formula; symmetry; method; result; measured
Ba4PdAs2; R-3m; r2SCAN+rVV10; "density 5.52 g/cm³; energy above competing phases 153 meV/atom; cohesive energy 3.76 eV/atom; states at Fermi level 0.39 per eV per atom"; -
Sc2VB5; Cmcm, no. 63; r²SCAN; "density 4.15 g/cm³; cohesive energy 6.29 eV/atom; states at Fermi level 0.337 per eV per atom"; -
PbSn3O8; P2/m; r2SCAN+rVV10; "density 7.67 g/cm³; energy above competing phases 12 meV/atom; cohesive energy 4.73 eV/atom"; -
ScPt3B; Cmm2, no. 35; PBEsol; "density 14.68 g/cm³; states at Fermi level 0.30 per eV per atom"; -
Hf2Co2SnSb; I-42d, no. 122; r²SCAN; "density 10.67 g/cm³; energy above competing phases 36 meV/atom; cohesive energy 5.17 eV/atom; states at Fermi level 1.02 per eV per atom"; -
zincblende HgTe; -; r2SCAN+rVV10; "density 7.83 g/cm³; cohesive energy 1.76 eV/atom; states at Fermi level 0.005 per eV per atom"; density 8.21 g/cm³ (zincblende), cohesive energy 295 kJ/mol (heats of formation)
HfF3; Pm-3m, no. 221; r2SCAN+rVV10; "density 5.44 g/cm³; energy above competing phases 432 meV/atom; cohesive energy 5.77 eV/atom; states at Fermi level 0.43 per eV per atom"; -
Pd12O6BrCl11; C2, no. 5; r²SCAN; "density 5.08 g/cm³; energy above competing phases 27 meV/atom; cohesive energy 3.33 eV/atom"; -
Ga4Al; R-3, no. 148; r²SCAN; "density 5.36 g/cm³; cohesive energy 2.86 eV/atom; states at Fermi level 0.367 per eV per atom"; -
(NH4)2SiF6; Fm-3m, no. 225; rev-vdW-DF2; "density 1.82 g/cm³; energy above competing phases 19 meV/atom"; density 2 g/cm³ (cryptohalite, specific gravity)
CdGe6Te7; R3, no. 146; r2SCAN+rVV10; "density 6.29 g/cm³; energy above competing phases 46 meV/atom; cohesive energy 3.17 eV/atom"; -
TaOF3; I4/m, no. 87; r2SCAN+rVV10; "density 6.34 g/cm³; energy above competing phases 44 meV/atom; cohesive energy 6.17 eV/atom"; -
Ta3VB8; P6/mmm, no. 191; r²SCAN; "density 10.72 g/cm³; energy above competing phases 54 meV/atom; cohesive energy 7.21 eV/atom; states at Fermi level 0.34 per eV per atom"; -
GaAlSe3; Cc, no. 9; r2SCAN+rVV10; "density 4.49 g/cm³; energy above competing phases 5 meV/atom; cohesive energy 3.82 eV/atom"; -
Cr4Ti5GeO18; P-1, no. 2; r2SCAN+U; "density 4.72 g/cm³; energy above competing phases 30 meV/atom"; -
HgCdP4; Pc, no. 7; r²SCAN; "density 5.21 g/cm³; energy above competing phases 11 meV/atom; cohesive energy 2.62 eV/atom"; -
WMoS8; P1, no. 1; vdW-DF-cx; "density 3.90 g/cm³; energy above competing phases 21 meV/atom"; -
YB2C2; P4/mbm, no. 127; r²SCAN; "density 4.39 g/cm³; energy above competing phases -48 meV/atom; cohesive energy 6.88 eV/atom; states at Fermi level 0.18 per eV per atom"; -
Nb3Re; Pm-3n; r²SCAN; "density 11.17 g/cm³; energy above competing phases 69 meV/atom; cohesive energy 6.87 eV/atom; states at Fermi level 0.81 per eV per atom"; -
Sc3As2S; Immm, no. 71; PBEsol; "density 4.64 g/cm³; states at Fermi level 0.28 per eV per atom"; -
(NH4)2HfBr6; Fm-3m, no. 225; rev-vdW-DF2; "density 3.88 g/cm³; energy above competing phases -14 meV/atom"; -
Ta4Ir4Sn3Sb; P-43m; r²SCAN; "density 13.76 g/cm³; cohesive energy 6.60 eV/atom; states at Fermi level 0.558 per eV per atom"; -
InNbO3; R-3, no. 148; r2SCAN+rVV10; "density 5.05 g/cm³; energy above competing phases 87 meV/atom; cohesive energy 5.90 eV/atom"; -
HfSbTe; P4/nmm, no. 129; r2SCAN+D4; "density 9.52 g/cm³; energy above competing phases 208 meV/atom; states at Fermi level 0.43 per eV per atom"; -
hexagonal V5Si3; -; r²SCAN; "density 5.36 g/cm³; cohesive energy 5.25 eV/atom; states at Fermi level 0.557 per eV per atom"; density 5.27 g/cm³ (hexagonal, Mn5Si3 type, phase marked (C) in the table)
RbBaTiTaO6; P63/mmc; r²SCAN; "density 6.70 g/cm³; energy above competing phases 25 meV/atom; cohesive energy 6.36 eV/atom"; -
HfAs2S2; R-3m; r2SCAN+rVV10; "density 5.38 g/cm³; energy above competing phases 12 meV/atom; cohesive energy 4.86 eV/atom"; -
LuVO3; Pnma; r2SCAN+U; "density 8.31 g/cm³; energy above competing phases -21 meV/atom"; -
BaOsIrB2; I-4m2, no. 119; r²SCAN; "density 9.91 g/cm³; energy above competing phases -2 meV/atom; cohesive energy 6.37 eV/atom; states at Fermi level 0.54 per eV per atom"; -
HgIn2Se4; I-4, no. 82; r2SCAN+rVV10; "density 6.20 g/cm³; energy above competing phases -22 meV/atom; cohesive energy 2.98 eV/atom"; density 6.2 g/cm³
Ti6GaSbH2; P4/mmm, no. 123; r²SCAN; "density 5.81 g/cm³; cohesive energy 4.30 eV/atom; states at Fermi level 0.719 per eV per atom"; -
CdSb2; I4122; r²SCAN; "density 6.11 g/cm³; energy above competing phases 8 meV/atom; cohesive energy 2.11 eV/atom"; -